alpha-quartz SiO2, B-H pair (B_Si–H_i), charge -1, spin 1/2, about C1 symmetry, nucleus: Si with 4 O at 1.58 to 1.63 Å, 2.37 Å from the atom with the most spin; PBEsol on HSE06 geometries (remark: this charge is never the stable one); N↑ − N↓ in the atom's Voronoi cell: 0.001 electrons
monoclinic ZrO2, substitutional N on the O site (NO), 4e Wyckoff site with mixed coordination by zirconium (3) and oxygen (1), ⟨d⟩ = 2.21 Å over all neighbours; DFT (r2SCAN); Bader charge on N for defect charge state q = +5: 0.38 e; Bader charge on N for defect charge state q = +4: 0.06 e; Bader charge on N for defect charge state q = +2: -0.54 e; Bader charge on N for defect charge state q = 0: -1.23 e; Bader charge on N for defect charge state q = -1: -1.61 e
L10 PdCd; r2SCAN + SOC (remark: not checked against measurements); Sharvin conductance per unit area through the (001) plane: 0.812 ×10¹⁵ S/m²; Sharvin conductance per unit area through the (100) plane: 0.602 ×10¹⁵ S/m²; Sharvin conductance per unit area through the (110) plane: 0.514 ×10¹⁵ S/m²; Sharvin conductance per unit area through the (101) plane: 0.631 ×10¹⁵ S/m²; Sharvin conductance per unit area through the (111) plane: 0.609 ×10¹⁵ S/m²; direction-averaged specific Sharvin conductance: 0.631 ×10¹⁵ S/m²
a-Si3N4 with 4.3 NH2/nm² and 4.3 NH/nm², bis(ethylcyclopentadienyl)ruthenium adsorbed, 1.16 nm² periodic slab model; optB88-vdW//r2SCAN+rVV10 (remark: not checked against measurements; crowded by its periodic images; one patch of a glass that a learned potential made; the slab has a lower form); E_ads of the molecule (negative = bound): -1.08 eV
amorphous In-Ga-Zn-O (In:Ga:Zn = 3:2:1), Zn atom (bonded to 4 O at 1.90 to 2.08 Å), quenched structure 1, no defects; DFT (r2SCAN) (remark: such values missed their lab check; a learned potential made the glass); zinc-67 quadrupolar coupling C_Q: 21.2 MHz; asymmetry parameter η of the electric field gradient tensor: 0.42
amorphous In-Ga-Zn-O (In:Ga:Zn = 2:1:1), Zn atom (bonded to 4 O; 3.54 Å from the defect) at interstitial H (charge -1; as a hydroxyl; nearest metals Ga at 2.3 Å, Zn at 2.5 Å, In at 2.7 Å, In at 2.8 Å and Zn at 2.8 Å); HSE06 on r2SCAN geometries (remark: such values missed their lab check; a learned potential made the glass; it may ionize in a larger cell; metals trap two of the electrons, and in HSE06 such forms are almost never as stable as charge +1; includes a lasting rearrangement of the glass; the sign means little, as η is near 1); zinc-67 quadrupolar coupling C_Q: 16.6 MHz
amorphous MoO3 with 4.1 OH/nm² (model of the native oxide on Mo), reaction O-H* + MoF6 → O-MoF5* + HF, lateral cell area 1.46 nm², under 10 Pa of gas; transition-state theory on rev-vdW-DF2//r2SCAN+rVV10 (remark: this method missed its lab check on sticking probabilities; a higher saddle may lie on the way; an unconfirmed saddle; an upper limit; from a constrained structure, not a true saddle; one patch of a glass that a learned potential made); log₁₀ of the net reaction rate per surface site (s⁻¹) at 150 °C, side reactions ignored: -10.6; log₁₀ of the net reaction rate per surface site (s⁻¹) at 250 °C, side reactions ignored: -8.6; log₁₀ of the net reaction rate per surface site (s⁻¹) at 350 °C, side reactions ignored: -7.2; log₁₀ of the net reaction rate per surface site (s⁻¹) at 450 °C, side reactions ignored: -6.1
structurally rearranged OH-functionalized amorphous InGaZnO4 that has adsorbed 3.4 HCl molecules per square nanometer, removal of one surface atom as ZnCl2(g), in-plane supercell area: 1.16 nm2; HSE06//r2SCAN+rVV10 (remark: not checked against measurements; a rebuilt layer, which a real surface needn't reach; an upper bound; one patch of a glass that a learned potential made); energy of removal at the most favourable site found, using surface ligands where any are needed: 1.68 eV
amorphous In-Ga-Zn-O (In:Ga:Zn = 5:1:6), In atom (bonded to 5 O; 3.61 Å from the defect) at an O vacancy holding two H (charge 0; as two H on metals; the missing O was bonded to 1 In and 3 Zn; nearest metals Zn at 1.9 Å, Zn at 1.9 Å, In at 2.1 Å, Zn at 2.2 Å and In at 3.6 Å); LAK on r2SCAN geometries (remark: such values missed their lab check, which had only other elements; a learned potential made the glass); quadrupole coupling constant C_Q of ¹¹⁵In: -196 MHz
the gas-phase reaction ReCp(CO)2(CNMe) → ReCp(CO)(CNMe) + CO, CNMe: methyl isocyanide; a collision-limit estimate on PBE0-D3(BJ) (remark: not checked against measurements; a ground state's spin is unsure); log₁₀ of the upper-bound high-pressure-limit rate coefficient in s⁻¹ at 200 °C: -16.3; log₁₀ of the upper-bound high-pressure-limit rate coefficient in s⁻¹ at 300 °C: -10.3; log₁₀ of the upper-bound high-pressure-limit rate coefficient in s⁻¹ at 400 °C: -6.2
4H-SiC(0001), with one H on each top Si atom, after adsorbing 3.1 HF per nm², in-plane supercell area: 0.98 nm2; r2SCAN+rVV10 (remark: a rebuilt layer, which a real surface needn't reach; from a provisional projection; on the hexagonally stacked one of this polytype's two terraces); avg. ICOHP (Si–C back bonds, intact), before modification, surface Si binding 1 added F: -7.02 eV; mean ICOHP of remaining silicon–carbon back bonds after the modification at surface Si attached to 1 added F: -7.49 eV
TiSi (#62), missing Ti atom (VTi); DFT (r2SCAN) (remark: not checked against measurements); saddle-point volume minus initial-state volume for a jump along c: 8.6 Å³; attempt frequency ν* along the c axis (Vineyard): 18 THz; modulus of the saddle-point imaginary phonon frequency for c-axis migration: 4.2 THz
O vacancy in the vicinity of the a-SiO2/a-Al2O3 interface, d = 5.9 Å from interface 2 into a-SiO2, local coordination 2 × Si; hybrid DFT (HSE06) (remark: one site in one model; a metastable level; not converged with the cell's size; this method missed its lab check; includes rebonding); vertical transition level relative to the a-Al2O3 valence band maximum, q = +1 → 0: 5.80 eV; relaxation energy after the vertical transition from charge +1 to 0: 5.03 eV; ΔQ (+1/0): 14.9 amu^½ Å
the gas-phase dissociative electron attachment e⁻ + TiCl3I → TiCl2I + Cl⁻; B2GP-PLYP-D3(BJ)//ωB97X-D3(BJ) (remark: not checked against measurements); 0 K thermochemical threshold energy: 0.59 eV
amorphous In-Ga-Zn oxide (In:Ga:Zn = 5:1:3), In atom (bonded to 5 O at 2.02 to 2.28 Å), defect-free, quenched sample 4; LAK on r2SCAN geometries (remark: such values missed their lab check, which had only other elements; a learned potential made the glass); quadrupole coupling constant C_Q of ¹¹⁵In: -164 MHz
Al0.67Sc0.33N:Ca,Hf (2.08 and 2.08 cat%, respectively), layered hexagonal structure with the layers fixed flat, no applied stress, one SQS realization with cell contents Al30Sc16HfCaN48; r2SCAN+rVV10 (remark: not checked against measurements); total energy difference with respect to the wurtzite phase: 69.5 meV per formula unit